Computed values

Calculations on monoclinic Ag4 Ge2 Sr3 (space group C2/m, No. 12) with r²SCAN yield a mean Bader basin volume (Sr) of 20.4 Å³, a mean Bader basin volume (Ag) of 28.5 Å³ and a mean Bader basin volume (Ge) of 30.6 Å³.
Calculations on orthorhombic As2 Se4 Sn1 (space group Cmcm, No. 63) with r²SCAN yield a mean Bader basin volume (Sn) of 25.6 Å³, a mean Bader basin volume (As) of 17.8 Å³ and a mean Bader basin volume (Se) of 28.0 Å³.